Computed values

Q: What does r2SCAN+U+rVV10 give for orthorhombic NH4NiPO4·H2O [Pmn21]?
A: The electrons per atom (filled shells, N 2p) is 4.2, the band centre from the valence band top (filled shells, N 2p) is -7.39 eV, the electrons per atom (filled shells, H 1s) is 0.4, the band centre from the valence band top (filled shells, H 1s) is -7.62 eV, the electrons per atom (filled shells, Ni 3d) is 8.2 and the band centre from the valence band top (filled shells, Ni 3d) is -2.20 eV.

Task: estimate the r2SCAN+rVV10 result for monoclinic AsSeS [C2/m].
Answer: electrons per atom (filled shells, S 3p) 4.2 and band centre from the valence band top (filled shells, S 3p) -3.65 eV

Task: estimate the r2SCAN meta-GGA result for monoclinic intermetallic Y2ZnGa2 [C2/m].
Answer: electrons per atom (filled shells, Y 4d) 2.1, band centre from the Fermi level (filled shells, Y 4d) -1.83 eV, electrons per atom (filled shells, Zn 3d) 9.9, band centre from the Fermi level (filled shells, Zn 3d) -7.40 eV, electrons per atom (filled shells, Ga 4s) 1.2 and band centre from the Fermi level (filled shells, Ga 4s) -6.44 eV

Task: estimate the r2SCAN meta-GGA result for monoclinic potassium tin fluoride K2SnF8 [C2/m].
Answer: electrons per atom (filled shells, K 3p) 6.0, band centre from the valence band top (filled shells, K 3p) -9.03 eV, electrons per atom (filled shells, Sn 5s) 0.5, band centre from the valence band top (filled shells, Sn 5s) -4.73 eV, electrons per atom (filled shells, Sn 5p) 0.7 and band centre from the valence band top (filled shells, Sn 5p) -2.45 eV